compound & space group & case & theory & remark & result \\
\hline
single oxygen vacancy near the interface between (100)-oriented orthorhombic Hf$_{0.5}$Zr$_{0.5}$O$_2$ and the amorphous SiO$_2$ beneath it & - & 4.5 Å into orthorhombic Hf$_{0.5}$Zr$_{0.5}$O$_2$ from interface 1, site bonded to 2 Hf + 1 Zr & TASK & one site in one model; the same calculation in HSE06 missed its lab check & U_eff = E(q+1) + E(q−1) − 2E(q) at q = +1 0.49 eV \\
isolated Rh atom on substrate-free 1T-TiS$_2$ single layer with a cross-layer S vacancy pair on nearest-neighbour top and bottom sites & - & - & HSE06+rVV10 on r²SCAN+rVV10 geometries & the same calculation in r2SCAN+rVV10 missed its lab check; includes a lasting relaxation of the sheet; the empty opening is metastable & E$_{bind}$ at the most favourable binding site, free-atom reference, positive when bound 4.67 eV; transition-state energy for penetration relative to the free atom -3.76 eV; energy change from an adatom on the pristine sheet to the most stable site -0.63 eV; energy of the penetration transition state referenced to the adatom on the pristine sheet 0.27 eV \\
h-BN-like AlN with 8.33% Lu substitution on the cation sublattice, layers constrained to be planar & - & epitaxially strained to the (0001) plane of the wurtzite phase at 0% biaxial strain, single Al$_{44}$Lu$_4$N$_{48}$ SQS & r²SCAN+rVV10 & - & effective coordination number (ECN) of Al 3.5; average bond length l$_{av}$ of Al 1.829 Å; effective coordination number (ECN) of Lu 4.4; average bond length l$_{av}$ of Lu 2.097 Å; effective coordination number (ECN) of N 3.4; average bond length l$_{av}$ of N 1.837 Å \\
N at the Σ7 (321) symmetric tilt boundary with a [$\bar{1}$11] tilt axis in fcc rhodium & - & interstitial site, solute coverage 3.7 atoms/nm² & PBEsol + Landauer transport & the same calculation in r2SCAN missed its lab check on pure metals' clean boundaries; may not be converged & solute contribution to the specific grain boundary resistance 0.013 fΩ m²; RA product 0.520 fΩ m²; R̄ 54.4 %; area-normalised Landauer conductance, G/A 1.046 ×10¹⁵ S/m² \\
pristine W(110) & - & reaction Hf(NMe2)4 → C8H23HfN4* + H* (by C-H scission; Hf(NMe2)4 = tetrakis(dimethylamido)hafnium) at a full inhibitor layer of N,N-dimethylaniline (bound by PhNMe2 → C8H10N* + ½ H2; 2.0 per nm²), less one molecule per cell,, 10 Pa gas pressure, 1.48 nm² cell & transition-state theory on rev-vdW-DF2//r²SCAN+rVV10 & not checked against measurements; assumes that the H is carried off; with estimated vibrations & log₁₀ of the net reaction rate per surface site (s⁻¹) at 150 °C, side reactions ignored -1.3; log₁₀ of the net reaction rate per surface site (s⁻¹) at 250 °C, side reactions ignored -2.4; log₁₀ of the net reaction rate per surface site (s⁻¹) at 350 °C, side reactions ignored -3.0 \\
SiCO glass without hydrogen (carbon content 9 at.%, represented by Si$_{42}$C$_{10}$O$_{64}$) & - & one Ar atom, bottleneck geometry for a single cell: centre to nearest atom of the empty glass 2.26 Å, ring composition 7 Si and 7 O, shortest guest–glass separation Ar···O 2.60 Å & transition-state theory on r²SCAN+rVV10 & not checked against measurements; the glass is a bond-switching model; may hold only below about 10^5 Pa; uncertain by an order of magnitude or more; a real film may be far more permeable & base-10 logarithm of the gas permeability of that cell in mol/(m·s·Pa) at 25 °C in the dilute limit -32.0 \\
interstitial H in amorphous In-Ga oxide (In:Ga = 3:1) & - & 180-atom sample no. 6, Fermi level at the conduction band minimum, against ½H2 & HISS & a learned potential made the glass; not checked against measurements; includes a lasting rearrangement of the glass & defect formation energy at the lowest-energy site (q = -1, OH beside two trapped electrons) 0.01 eV \\
bare Mo(110) surface & - & N atom (in H6NSi3; bonded to 3 Si, and to Mo of the surface) of reacted trisilylamine (split into H7NSi3 (on Mo) and 2 × H (on Mo)), adsorbed at an areal density of 0.89/nm² & r²SCAN ΔSCF on r²SCAN+rVV10 geometries & its lab check passed, but had no case like this; other products may be lower & N 1s core-level binding energy (CLBE, Fermi-level reference, aligned to one measured peak) 397.26 eV \\
tetragonal (P42/nmc) HfO2 with Y on 12.5% of the cation sites, Si on 6.25% of the cation sites and compensating vacancies on 3.12% of the O sites & - & stress-free, one quasi-random Hf26Y4Si2O62 cell & r²SCAN+rVV10 & this method missed its lab check; the tetragonal cell is distorted, and is tetragonal only on average; the cell is held, and may deform if free & mean static dielectric constant at fixed strain 33.4; lowest principal static dielectric constant at constant strain 22.5; intermediate principal low-frequency dielectric constant at constant strain, ionic plus electronic 36.0; maximum principal value of the clamped static dielectric tensor (constant strain) 41.6 \\
Zn-site-doped InGaZnO$_4$ (R3m, Al/(Al + Zn) = 4 at.%, N_Al = 4.9×10²⁰ cm⁻³) & - & Ga and Zn on separate crystal planes, periodically arranged neutral dopants, cell fixed to the undoped r2SCAN one, spin-orbit interaction omitted & LAK on r²SCAN geometries & not checked against measurements & VBM shift upon doping, with host-core alignment -0.027 eV; fraction of spectral weight preserved at the valence band edge 88 %; Al contribution to the valence band maximum 0.0 %; E$_C$(doped) − E$_C$(undoped) with the host cores aligned -0.015 eV; band-unfolding weight of the CBM state 100 %; percentage contribution of aluminum to the conduction band minimum (CBM) 0.3 % \\
single Mo atom on freestanding monolayer h-BN with one N vacancy & - & adsorption site on approach from below & r²SCAN+rVV10 & this method missed its lab check & z − z$_{mid}$, with z$_{mid}$ the mid-plane of the sheet -1.75 Å \\
a-InGaZnO$_4$ (cooling rate 270 K/ps) & - & Ga atom (neighbours O at 1.79, 1.83, 1.85 and 1.99 Å; nearest metal Ga at 2.72 Å; 3.15 Å from the defect) at an O vacancy (charge +2; the missing O was bonded to 2 In and 1 Ga; nearest metals In at 2.6 Å, In at 2.6 Å, Zn at 2.8 Å, In at 2.9 Å and Ga at 3.1 Å) & LAK ΔSCF on r²SCAN geometries & not checked against measurements; a learned potential made the glass; without the cell's charged background, about 0.2 eV higher per unit of positive charge & Ga 2p BE shift vs. mean Ga BE of the defect-free film 0.85 eV \\
gaseous IrCl2Br2⁻ & - & triplet, anion of: dibromodichloroiridium & ωB97M-V//ωB97X-D3(BJ) & the singlet is spin-contaminated, so the true gap is probably about twice this & E$_{el}$(S = 0) − E$_{el}$(S = 1) 0.29 eV \\
amorphous In-Zn oxide (In:Zn = 1:2) & - & O atom (bonded to 1 In and 2 Zn at 1.91 to 2.07 Å), defect-free, quenched sample 1 & HSE06 on r²SCAN geometries & such values missed their lab check; a learned potential made the glass & ¹⁷O QCC (C_Q) 3.90 MHz \\
reaction Ru(tmm)(CO)3* → Ru(CH2C(CH)CH2)(CO)3* + H* on Ru(0001) precovered with 10.1 H per nm² & - & 1.59 nm² cell, tmm: trimethylenemethane & optB88-vdW//rev-vdW-DF2 & the same calculation in rev-vdW-DF2 missed its lab check on clean surfaces' barriers; an adsorbed state may be short-lived; the search may have missed a lower arrangement of the layer & E$_{TS}$ − E$_{IS}$, with the adsorbed reactant as initial state 0.29 eV \\
Al$_5$Ni$_2$Zr & I4/mmm & - & PBEsol + Boltzmann transport & the same calculation in r2SCAN missed its lab check & electron-phonon resistivity at 373 K along [100] 14.5 micro-ohm cm; ρ$_c$(373 K), phonon-limited 33.0 micro-ohm cm; direction-averaged phonon-limited resistivity at 373 K 17.8 micro-ohm cm \\
Ruddlesden-Popper SnBa$_2$O$_4$ & I4/mmm & - & DFT-PBEsol & - & static dielectric constant κ (at 0 K) 20.0 \\
isolated neutral Se–Hg atom pair & - & lowest-energy electronic state found & scalar-relativistic r²SCAN & - & E$_{HOMO}$ at R = 0.35 Å -4.38 eV; E$_{HOMO}$ at R = 0.4 Å -4.25 eV; E$_{HOMO}$ at R = 0.45 Å -2.99 eV; E$_{HOMO}$ at R = 0.5 Å -3.36 eV; E$_{HOMO}$ at R = 0.6 Å -2.92 eV; E$_{HOMO}$ at R = 0.7 Å -3.06 eV \\
gas-phase reaction WOI2 → WOI + I & - & - & a collision-limit estimate on PBE0-D3(BJ) with Lindemann falloff & not checked against measurements & log k upper limit (base 10, k in s⁻¹) at 300 °C and 100 Pa N$_2$ -16.0 \\
amorphous Al$_2$O$_3$ surface bearing 7.2 OH groups per nm² & - & Mo(CO)6 adsorbed on a full inhibitor layer of HCOOH (bound by HCOOH + OH* → CHO2* + H2O; 4.5 per nm²), 1.11 nm² supercell & optB88-vdW//r²SCAN+rVV10 & not checked against measurements; one patch of a glass that a learned potential made; the slab has a lower form & molecular ΔE$_{ads}$ (negative for binding) -0.75 eV \\
crystalline Si$_3$Ge (P-4m2) with 7.5×10²⁰ cm⁻³ of Te impurities at 6.25% Ge-site occupancy & - & ordered alloy, neutral dopants in a periodic supercell, undoped r2SCAN lattice parameters, without SOC & TASK on r²SCAN geometries & not checked against measurements & free electrons per dopant 2 \\
a 2-atom Au cluster on bare TiN(100) & - & lowest heaped or upright form & r²SCAN+rVV10 & - & shortest intracluster Au–Au distance 2.48 Å; shortest distance to a surface N atom 2.08 Å; net Bader charge of the cluster -0.36 e; net spin magnetization of the cluster by Hirshfeld partitioning 0.0 μB; cluster/support interaction energy with the isolated cluster kept at its adsorbed geometry (positive for attraction) 2.45 eV \\
wurtzite Al$_{0.67}$Sc$_{0.33}$N with substitutional Zn on 6.25% of cations, charge-compensated by N vacancies on 2.08% of the N sublattice & - & no applied stress, one SQS realization with cell contents Al$_{29}$Sc$_{16}$Zn$_3$N$_{47}$, uniformly poled (one domain) & DFT-PBEsol & not checked against measurements & e$_{33}$ 2.67 C/m2; e$_{31}$ -0.69 C/m2; e$_{15}$ -0.26 C/m2; effective piezoelectric stress coefficient e$_{31}$,f of a clamped film -2.57 C/m2 \\
Si0.5Ge0.5(100), with OH on each dimer's Si and H on its Ge, on alternate sides of the row & - & surface Ge atom (bonded to H and 2 Ge, and to C of the adsorbate; 1.4 Å below the adsorbate-free surface's top heavy atom) beside reacted acetylacetone (enol) (inserted into a surface Ge-Si bond), coverage 0.82 per nm² & r²SCAN on r²SCAN+rVV10 geometries & one random arrangement of the alloy; other products may be lower & Ge Bader charge (ground state) 0.62 e; Q$_{Bader}$ of Ge (final state, incl. core-hole charge) 0.37 e \\
the second transition state in the aqueous cleavage of the Si-O bond of Si(OH)2-O in the ring Si(OH)2O(Si(OH)2O)2 (a cluster model of strained SiO2) by HF2⁻ & - & 3 further explicit waters, etchant at 1 mol/L, associative path; at this point: Si-O breaks and H transfer & B3LYP-D4/C-PCM & - & r(Si–O_leaving) 1.981 Å; imaginary-mode frequency ν$_i$ (magnitude) 180 cm⁻¹ \\
isolated neutral Cr–Sr atom pair & - & collision treated classically, repulsive wall only, lowest state found, as a function of relative translational energy & scalar-relativistic PBE0 & not checked against measurements & σ$_{MT}$(E = 100 eV) 3.91 Å²; σ$_{MT}$(E = 300 eV) 2.43 Å²; σ$_{MT}$(E = 1000 eV) 1.31 Å²; σ$_{MT}$(E = 3000 eV) 0.650 Å² \\
Al(CH$_3$)$_2$ on Al-terminated Al$_3$Ta(110) & - & - & rev-vdW-DF2 & - & smallest bond length between Al of the adsorbate and Ta of the surface 2.86 Å; nearest-neighbor distance from adsorbate Al to surface Al 3.03 Å; Al–C bond length in the adsorbate 2.00 Å; C–H bond length in the adsorbate 1.10 Å \\
the aqueous cleavage of the Si-O bond of Si(OSiH3)2Cl-OSiH3 (a cluster model of SiO2) by OH⁻ & - & 3 further explicit waters, etchant at 1 mol/L, associative path & ωB97M-V/SMD//B3LYP-D4 & this method missed its lab check & gas-phase electronic contribution to ΔG‡ at 25 °C -72.0 kJ mol⁻¹; continuum solvation contribution to ΔG‡ at 25 °C 56.5 kJ mol⁻¹; zero-point energy contribution to the Gibbs free energy of activation at 25 °C 11.2 kJ mol⁻¹; thermal enthalpy term ΔH‡_therm of the Gibbs energy of activation at 25 °C -4.3 kJ mol⁻¹; activation entropy term −TΔS‡ at 25 °C 68.2 kJ mol⁻¹ \\
CHCCHC* + O* → CCHCC* + OH* on Co(0001) & - & - & harmonic transition-state theory on optB88-vdW//rev-vdW-DF2 & the same calculation in rev-vdW-DF2 missed its lab check on barriers & log10 k$_{fwd}$ (s⁻¹ per site, unit coverages) at 200 °C -2.5; log10 k$_{fwd}$ (s⁻¹ per site, unit coverages) at 300 °C 0.3; log10 k$_{fwd}$ (s⁻¹ per site, unit coverages) at 400 °C 2.3; base-10 logarithm of the per-site reverse rate constant in s⁻¹ at 300 °C and unit coverages 5.7 \\
O vacancy with 2 added H atoms near the amorphous Al$_2$O$_3$/amorphous SiO$_2$ interface & - & d$_{int}$ = 0.6 Å (in a-Al$_2$O$_3$, from interface #1) & DFT-HSE06 & one site in one model; includes a wider rearrangement of the stack; this method missed its lab check & thermodynamic transition level ε(+2/0) relative to the valence band maximum of amorphous Al$_2$O$_3$ 3.10 eV \\
the gas-phase dissociative ionization e⁻ + SiMe3(tBu) → SiMe3⁺ + tBu + 2 e⁻ & - & - & ωB97M-V//ωB97X-D3(BJ) & not checked against measurements & thermodynamic energy threshold E$_{thr}$ at 0 K 9.65 eV \\
reaction of adsorbed NH$_2$ with adsorbed O to form adsorbed NH and adsorbed OH on the Si-terminated (111) surface of TiSi$_2$ in the C54 structure & - & - & rev-vdW-DF2 & the surface itself rearranges & N-H bond length in the transition state (breaking bond) 1.31 Å; transition-state H–O distance for the bond being formed 1.23 Å; ν‡ (magnitude of the imaginary frequency, fixed slab) 1102 cm⁻¹; net Bader charge on the adsorbate in the activated complex -2.19 e; ΔE$_{ZPE}$‡ for the forward reaction -0.15 eV \\